DFT results

Compound	Space group	Case	Theory	Remark	Result	experiment
Ru3CoAl6	#156	-	SevenNet-l3i5 (machine-learned potential)	-	lowest optical phonon frequency at Γ (imaginary shown as negative) 64.99 cm⁻¹	-
wurtzite AlAs	-	[0001], [11-20] shear strain component = +3%	PBEsol	-	lowest optical phonon frequency at Γ (imaginary shown as negative) 66.96 cm⁻¹; average ε_∞ 9.605	unstrained AlAs (F-43m): electronic permittivity = 8.16 (300 K)
Mg3PAs	Cmme	-	MACE-MPA-0 (machine-learned potential)	-	lowest optical phonon frequency at Γ (imaginary shown as negative) -70.25 cm⁻¹	-
TlNaBa2I6	#123	-	PET-MAD-S 1.6 (machine-learned potential)	-	lowest optical phonon frequency at Γ (imaginary shown as negative) -80.93 cm⁻¹	-
hcp Al	#194	-	PBE	-	lowest optical phonon frequency at Γ (imaginary shown as negative) 140.7 cm⁻¹	-
Al2AsSb	#160	[1-100], [0001] shear strain component = +4.5%	PBE	-	lowest optical phonon frequency at Γ (imaginary shown as negative) 58.87 cm⁻¹	-
MgB2	#191	in the unit cell of AlB2	PBEsol	-	lowest optical phonon frequency at Γ (imaginary shown as negative) 427.9 cm⁻¹	-
IrCuAl	F-43m	-	PBEsol	-	lowest optical phonon frequency at Γ (imaginary shown as negative) 179.6 cm⁻¹	-
CdHgSeTe	#160	(0001)-plane biaxial strain: +1%	PBE	-	lowest optical phonon frequency at Γ (imaginary shown as negative) 26.43 cm⁻¹	-
GaInN2	#156	at 0.5 gigapascals	PET-OMat-S (machine-learned potential)	-	lowest optical phonon frequency at Γ (imaginary shown as negative) 111.1 cm⁻¹	-
CaF2-type CoSi2	-	-	PET-MAD-S 1.6 (machine-learned potential)	-	lowest optical phonon frequency at Γ (imaginary shown as negative) 301.8 cm⁻¹	-
CdI2	-	2D sheet, both in-plane lattice constants changed by +1.5%	PET-OMat-S (machine-learned potential)	-	lowest optical phonon frequency at Γ (imaginary shown as negative) 45.06 cm⁻¹	-
InGa2AlAs4	P-4m2	-1.2% uniaxial strain along [100]	PBEsol	-	lowest optical phonon frequency at Γ (imaginary shown as negative) 50.42 cm⁻¹	-
ZrSe2	#164	[11-20] axis strained uniaxially by -1.5%	LDA	-	lowest optical phonon frequency at Γ (imaginary shown as negative) 104.0 cm⁻¹	-
Co5Pd3	#12	-	PET-OMat-S (machine-learned potential)	-	lowest optical phonon frequency at Γ (imaginary shown as negative) 95.35 cm⁻¹	-
anti-CdCl2-type Cs2O	-	-	PBEsol	-	lowest optical phonon frequency at Γ (imaginary shown as negative) 51.49 cm⁻¹; average ε_∞ 4.666; static refractive index n(0) averaged over directions 2.160	-
InGaPAs	#156	(0001)-plane biaxial strain: +2.4%	PBEsol	doubtful	lowest optical phonon frequency at Γ (imaginary shown as negative) 50.79 cm⁻¹	-
TiMoN2	C2/m	-	PET-MAD-S 1.6 (machine-learned potential)	-	lowest optical phonon frequency at Γ (imaginary shown as negative) -214.9 cm⁻¹	-
Zr3HfO8	#115	(001)-plane biaxial strain: +0.75%	MACE-MPA-0 (machine-learned potential)	-	lowest optical phonon frequency at Γ (imaginary shown as negative) -40.30 cm⁻¹	-
Al2NP	R3m	+1.2% biaxial strain in the (0001) plane	PBEsol	-	lowest optical phonon frequency at Γ (imaginary shown as negative) 148.4 cm⁻¹	-
HfPtS4	#10	(100)-plane biaxial strain: +1.5%	PBE+D3(BJ)	-	lowest optical phonon frequency at Γ (imaginary shown as negative) -75.15 cm⁻¹	-
Pb2CaFeO4	Pmmm	-	SevenNet-0 (machine-learned potential)	-	lowest optical phonon frequency at Γ (imaginary shown as negative) -221.7 cm⁻¹	-
KNaBiNbO6	Pmmm	-	SevenNet-l3i5 (machine-learned potential)	-	lowest optical phonon frequency at Γ (imaginary shown as negative) -218.9 cm⁻¹	-
HgPbBi2	#156	-	PET-MAD-S 1.6 (machine-learned potential)	-	lowest optical phonon frequency at Γ (imaginary shown as negative) 18.23 cm⁻¹	-